Relaxed structures from a DFT study of interstitial H near the interface of Al2O3 on As-terminated GaAs(001)

They can include metastable forms and reference structures, such as a clean host or a free molecule. Learned potentials proposed many of the starting structures, and made any amorphous part.

A periodic cell (Al112As112Ga96H9O156, charge -1), relaxed in HSE06:
485
Lattice="11.3358 11.3358 0 -11.3358 11.3358 0 -0.0883 -0.3394 31.3893" pbc="T T T"
As -1.688 3.45 0.024
As -1.714 14.79 0.035
H -8.855 13.271 0.126
As 1.06 17.86 0.233
As 1.134 6.507 0.255
As -3.769 7.314 0.304
As 3.608 14.879 0.258
As -7.469 15.084 0.299
As -3.887 18.549 0.329
As 0.88 11.739 0.372
As -9.918 12.184 0.364
H 0.061 5.454 0.494
As -0.991 10.024 0.548
H 0.016 16.782 0.486
As -1.124 21.435 0.488
As 4.848 10.133 0.712
As -6.415 10.157 0.752
As -4.72 11.933 0.91
As 6.532 11.915 0.917
Ga -2.743 5.261 1.375
Ga -2.795 16.588 1.407
Ga -0.166 2.449 1.607
Ga -0.165 13.874 1.622
Ga -0.143 19.492 1.639
Ga 2.714 5.303 1.731
Ga 5.366 14.009 1.729
Ga 2.683 16.65 1.662
Ga 0.051 8.058 1.795
Ga -5.866 14.024 1.79
Ga 5.853 8.143 1.876
Ga -5.406 8.174 1.874
Ga -8.467 11.049 1.938
Ga 2.763 11.006 1.866
Ga 8.53 10.855 2.025
Ga -2.728 10.944 2.079
As 7.068 15.304 2.981
As 4.233 18.096 3.027
As 1.32 3.833 3.136
As -1.481 6.668 3.109
As 4.212 6.748 3.103
As 1.324 15.213 3.143
As -4.224 15.305 3.067
As -1.503 18.021 3.086
As 1.4 20.83 3.13
As 1.447 9.479 3.246
As -7.128 12.528 3.327
As -1.379 12.504 3.303
As 4.115 12.501 3.271
As 9.89 12.451 3.251
As 7.093 9.514 3.448
As -4.162 9.539 3.452
Ga 8.421 13.894 4.549
Ga -5.686 16.668 4.527
Ga -0.073 16.66 4.541
Ga 5.647 16.67 4.476
Ga -0.045 5.285 4.553
Ga 0.016 10.969 4.633
Ga -2.897 13.903 4.618
Ga 2.831 19.459 4.553
Ga 0.006 22.304 4.572
Ga -2.761 8.038 4.715
Ga 2.861 8.084 4.656
Ga -5.681 11.046 4.686
Ga 5.592 11.033 4.655
Ga -8.614 13.886 4.683
Ga 2.707 13.885 4.673
Ga -2.794 19.375 4.691
As -1.483 3.922 6.017
As -4.303 6.684 6.033
As 1.388 6.682 6.02
As -7.125 9.569 6.012
As 7.048 12.457 6.015
As -7.109 15.286 6.019
As -1.458 15.279 6.046
As 4.227 15.293 5.986
As 1.4 18.046 5.976
As -1.396 20.887 6.027
As -1.386 9.548 6.067
As 4.208 9.577 6.064
As -9.967 12.384 6.055
As 1.377 12.399 6.087
As -4.253 12.453 6.07
As -4.299 18.027 6.06
Ga -0.067 2.477 7.435
Ga -5.697 8.16 7.43
Ga 8.484 10.992 7.409
Ga 5.624 13.863 7.426
Ga 2.809 16.673 7.44
Ga 0.013 19.472 7.426
Ga -2.879 5.303 7.471
Ga 2.812 5.322 7.475
Ga 0.019 8.124 7.461
Ga 5.647 8.162 7.457
Ga -8.529 10.981 7.462
Ga -2.837 10.987 7.456
Ga 2.804 10.987 7.498
Ga -0.06 13.827 7.462
Ga -5.709 13.861 7.451
Ga -2.877 16.646 7.491
As 1.373 3.884 8.864
As -1.444 6.737 8.862
As 4.222 6.759 8.889
As 1.395 9.546 8.898
As -4.274 9.57 8.862
As 7.072 9.584 8.861
As -7.104 12.419 8.864
As -1.448 12.405 8.902
As 4.239 12.434 8.869
As 9.874 12.399 8.875
As -4.293 15.236 8.905
As 1.389 15.239 8.863
As 7.038 15.234 8.888
As -1.431 18.085 8.858
As 4.221 18.095 8.87
As 1.396 20.882 8.874
Ga -0.046 5.306 10.282
Ga -2.857 8.147 10.287
Ga 2.81 8.155 10.33
Ga -5.672 11.018 10.284
Ga -0.037 10.954 10.3
Ga 5.67 11.025 10.284
Ga -8.533 13.818 10.292
Ga -2.878 13.818 10.318
Ga 2.81 13.831 10.295
Ga 8.457 13.816 10.303
Ga -5.691 16.686 10.302
Ga -0.04 16.652 10.281
Ga 5.643 16.686 10.289
Ga -2.848 19.492 10.283
Ga 2.806 19.492 10.313
Ga -0.04 22.289 10.277
As -1.502 3.941 11.714
As -4.254 6.732 11.73
As 1.379 6.702 11.716
As -7.102 9.609 11.69
As -1.476 9.559 11.736
As 4.24 9.615 11.694
As -9.951 12.366 11.677
As 1.394 12.375 11.682
As -7.11 15.271 11.701
As -1.495 15.284 11.716
As 4.231 15.279 11.704
As 1.385 18.044 11.716
As -4.247 18.075 11.73
As -1.469 20.899 11.732
As -4.256 12.396 11.758
As 7.084 12.402 11.757
Ga -0.09 2.445 13.016
Ga -0.087 13.786 13.019
Ga -0.083 8.082 13.112
Ga -5.653 8.219 13.076
Ga 5.689 8.222 13.077
Ga -8.507 11.008 13.141
Ga 2.836 11.013 13.144
Ga -5.654 13.899 13.11
Ga 5.687 13.903 13.111
Ga -0.08 19.421 13.111
Ga -2.894 5.324 13.247
Ga 2.8 5.307 13.161
Ga -2.849 10.975 13.223
Ga 8.491 10.978 13.22
Ga 2.802 16.648 13.163
Ga -2.89 16.664 13.248
As 1.357 3.768 14.439
As 1.36 15.108 14.441
As 4.293 6.81 14.491
As 1.375 9.5 14.458
As -7.087 12.524 14.495
As 4.254 12.529 14.498
As 4.293 18.146 14.498
As 1.373 20.835 14.462
As -4.307 9.541 14.628
As 7.033 9.545 14.628
As -1.388 12.425 14.554
As 9.948 12.425 14.557
As -1.438 6.728 14.673
As -4.301 15.22 14.692
As 7.036 15.22 14.698
As -1.435 18.067 14.673
Ga -0.116 5.035 15.908
Ga 2.828 8.175 15.899
Ga 0.105 10.968 15.918
Ga -5.685 11.132 15.918
Ga 5.657 11.136 15.919
Ga -0.114 16.373 15.91
Ga 2.826 19.511 15.904
Ga 0.104 22.304 15.921
Ga -8.548 13.832 16
Ga 2.791 13.835 16.002
Ga -5.848 16.651 16.024
Ga 5.488 16.651 16.029
Ga -2.803 8.225 16.134
Ga -2.803 13.764 16.103
Ga 8.535 13.764 16.107
Ga -2.8 19.564 16.134
As 1.927 6.067 16.992
As 1.928 17.403 16.999
As -7.658 10.203 17.157
As -1.793 10.176 17.15
As 3.681 10.204 17.153
As 9.543 10.178 17.157
As 3.681 4.365 17.435
As -9.473 11.932 17.409
As 1.865 11.932 17.406
As 3.682 15.702 17.44
As -1.203 3.59 17.519
As -4.279 6.677 17.52
As -1.206 14.926 17.517
As -4.28 18.015 17.513
As -4.303 12.353 17.565
As 7.035 12.354 17.571
H -5.398 13.435 17.757
H 5.94 13.437 17.76
H 1.469 6.339 18.406
H 1.47 17.677 18.413
Al -2.629 5.205 18.6
Al -2.632 16.544 18.595
Al -1.308 9.841 19.415
Al -1.305 21.179 19.422
Al -7.11 10.256 19.504
Al 4.229 10.258 19.5
O -1.596 6.11 19.706
Al -4.949 7.388 19.732
Al 6.389 7.388 19.726
O -1.599 17.448 19.7
O -0.446 8.333 19.953
O -6.284 8.722 20.01
O 5.052 8.721 20.004
O -0.443 19.669 19.957
O -2.936 10.128 20.121
O 8.401 10.132 20.127
O -6.04 11.617 20.094
O 5.297 11.619 20.097
O -3.146 4.336 20.162
O 2.222 7.476 20.246
O -8.772 10.301 20.189
O 2.563 10.297 20.178
O -3.15 15.675 20.157
Al -4.068 11.464 20.271
Al 7.268 11.466 20.281
O -8.616 13.317 20.279
O 2.725 13.322 20.27
O 2.225 18.819 20.252
Al 1.178 9.068 20.398
O 0.057 10.65 20.417
Al -9.863 11.9 20.428
Al 1.479 11.901 20.413
O -5.86 14.575 20.424
O 5.479 14.581 20.431
Al 1.178 20.406 20.409
O 0.057 21.986 20.425
O -6.217 6.256 20.466
O 5.117 6.253 20.452
O 0.254 1.957 20.619
O 0.356 4.625 20.641
O -3.078 12.937 20.559
O 8.256 12.937 20.572
Al -6.9 13.123 20.58
Al 4.44 13.128 20.58
O 0.261 13.294 20.61
O 0.36 15.966 20.632
Al 3.932 7.548 20.703
Al -7.402 7.551 20.716
O 2.84 4.669 20.825
Al 1.55 5.896 20.812
O -3.598 7.745 20.798
O 7.739 7.746 20.792
Al -4.089 14.402 20.811
Al 7.249 14.404 20.824
O 2.843 16.011 20.824
Al 1.552 17.238 20.813
Al -1.45 4.758 20.936
Al -1.749 7.422 20.924
Al -1.448 16.097 20.928
Al -1.748 18.758 20.922
Al 1.528 3.255 20.965
Al 1.532 14.598 20.952
Al 4.591 4.691 21.134
Al 4.593 16.029 21.146
Al -1.354 1.659 21.301
Al -1.351 12.996 21.284
Al -3.466 9.243 21.855
Al 7.87 9.243 21.855
O -1.646 3.268 22.076
O -1.735 8.904 22.143
O -4.129 10.924 22.109
O 7.205 10.922 22.117
O -1.642 14.603 22.06
O -1.735 20.239 22.145
O -1.598 6.058 22.183
O 1.052 9.044 22.17
O -1.591 17.395 22.178
O 1.052 20.383 22.181
O -9.569 11.956 22.297
O 1.777 11.956 22.284
O -6.939 13.032 22.349
O 4.398 13.041 22.35
O -7.572 7.726 22.449
O 3.764 7.724 22.436
Al -0.407 10.124 22.38
Al -0.411 21.457 22.398
O 1.332 6.361 22.526
O -1.192 11.74 22.494
O 10.142 11.737 22.508
O 1.333 17.702 22.526
O -4.324 14.24 22.587
O 7.011 14.248 22.598
O -6.479 15.866 22.846
O 1.471 3.434 22.909
O 4.144 10.247 22.94
O 1.477 14.779 22.897
O 4.851 15.863 22.86
Al 2.073 7.912 23.015
O -7.195 10.247 22.954
Al -7.936 11.728 23.028
Al 3.409 11.729 23.023
Al 2.072 19.251 23.029
O -4.656 8.534 23.169
O 6.679 8.526 23.159
Al -6.396 8.818 23.277
Al 4.94 8.815 23.262
Al -2.769 3.062 23.427
Al -5.884 13.941 23.436
Al 5.449 13.95 23.446
Al -2.764 14.399 23.41
Al 1.336 1.789 23.596
Al 1.346 13.132 23.57
Al 1.311 5.053 23.721
Al -3.812 11.564 23.737
Al 7.516 11.562 23.748
Al 1.314 16.393 23.719
Al -1.797 5.933 23.909
Al -1.789 17.276 23.905
O -0.131 10.331 24.182
O -2.692 12.887 24.224
O 8.637 12.883 24.236
O -0.141 21.657 24.201
O -2.84 15.851 24.348
O -2.847 4.512 24.371
O -5.311 12.272 24.355
O 6.013 12.277 24.354
O -2.577 7.396 24.455
Al -1.284 11.746 24.53
O -8.594 12.46 24.503
O 2.742 12.47 24.494
O -2.575 18.734 24.457
O -0.041 1.784 24.637
Al 4.605 5.055 24.58
O 2.768 5.597 24.593
O -2.673 10.419 24.553
O 8.652 10.415 24.565
Al 10.042 11.739 24.558
O -0.031 13.132 24.609
Al 4.607 16.395 24.596
O 2.766 16.939 24.596
O -0.237 5.363 24.657
O 2.063 8.491 24.663
O -0.231 16.707 24.659
O 2.058 19.824 24.681
Al -4.591 7.676 24.82
Al 6.742 7.67 24.809
O 4.93 8.248 24.929
O -6.403 8.255 24.945
O -6.388 14.655 24.931
O -5.046 5.945 25.018
O 4.965 14.661 24.952
O -5.047 17.273 25.005
Al -2.21 8.893 25.332
Al -2.218 20.228 25.349
Al 0.784 9.525 25.391
Al 0.774 20.855 25.416
Al -3.835 4.904 25.839
Al -7.854 9.013 25.813
Al 3.486 9.009 25.796
Al -3.829 16.232 25.812
O 4.248 10.603 25.936
O -7.088 10.605 25.956
Al -5.718 11.698 25.985
Al 5.604 11.713 25.987
Al -8.48 11.886 26.198
Al 2.858 11.886 26.182
O -3.749 8.522 26.26
O 7.563 8.517 26.253
O -0.598 8.754 26.282
O -0.61 20.092 26.307
Al -0.028 1.967 26.43
Al 2.748 6.024 26.386
O -9.422 10.35 26.397
O 1.919 10.348 26.383
Al -0.016 13.319 26.389
Al 2.742 17.372 26.389
O 4.169 5.034 26.474
Al -0.511 5.114 26.497
O -1.023 11.847 26.497
O 10.296 11.831 26.525
O 4.163 16.383 26.479
Al -0.503 16.462 26.505
O -2.341 5.623 26.605
O -2.346 16.952 26.589
Al -6.582 14.719 26.705
Al 4.741 14.73 26.728
O 1.715 1.899 26.784
O -6.852 12.862 26.815
O 4.454 12.859 26.826
O 1.708 13.205 26.814
O 1.147 5.604 26.949
O 3.174 7.683 26.946
O -4.348 11.375 26.918
O 6.979 11.406 26.912
O -4.751 15.141 26.91
O -0.726 3.462 26.973
O -0.713 14.801 26.955
O 6.56 15.184 26.959
O 1.151 16.95 26.963
O 3.174 19.026 26.969
Al -3.602 8.399 27.985
Al 7.695 8.394 27.979
Al -0.201 8.684 28.101
Al -0.238 20.033 28.14
Al -0.988 11.641 28.267
Al 10.312 11.633 28.306
Al -2.494 5.654 28.386
O -7.575 14.481 28.411
O 3.779 14.503 28.408
Al -2.503 16.988 28.367
Al 1.776 2.374 28.523
O -3.904 6.741 28.487
O -3.904 18.066 28.488
O -0.771 5.51 28.64
O -1.907 8.595 28.612
Al -4.379 11.445 28.632
Al 6.936 11.496 28.625
Al 1.714 13.692 28.561
O -0.783 16.855 28.619
O -1.961 19.957 28.601
O -0.113 1.758 28.692
O 1.058 7.62 28.67
Al 2.982 7.715 28.742
O 0.217 10.338 28.657
Al -6.861 12.722 28.707
Al 4.447 12.748 28.736
O -0.128 13.105 28.711
Al -4.495 14.888 28.683
Al 6.811 14.926 28.734
O 1.037 18.965 28.678
O 0.198 21.682 28.707
Al 2.954 19.054 28.761
O -2.861 4.037 28.884
Al 1.064 5.736 28.883
O -8.636 12.207 28.945
O -2.832 15.346 28.85
Al 1.048 17.082 28.916
O 2.923 5.897 29.02
O -6.175 11.088 29.001
O 5.144 11.118 28.985
O -5.079 13.254 28.955
O 6.235 13.284 28.973
Al -0.763 3.525 29.058
O 1.087 3.887 29.126
O -2.515 11.339 29.098
O 8.758 11.329 29.098
O 2.667 12.237 29.057
Al -0.794 14.871 29.051
O 1.061 15.23 29.129
O 2.915 17.244 29.064
O -4.198 9.533 29.211
O 7.036 9.506 29.201
O -6.493 7.801 29.3
O 4.847 7.771 29.262
O 2.979 9.434 29.346
O -5.646 16.183 29.275
O -8.396 9.432 29.392
O 5.664 16.213 29.397
Al 1.783 10.741 29.548
Al 3.948 4.517 29.575
Al -9.567 10.774 29.558
Al 3.908 15.836 29.623
Al 6.099 6.539 29.726
Al -5.222 6.585 29.741
Al 4.826 9.535 29.7
Al -6.591 9.551 29.755
Al -2.517 9.722 29.951
Al 8.719 9.699 29.987
H 6.824 11.743 30.85
H -4.438 11.783 30.845
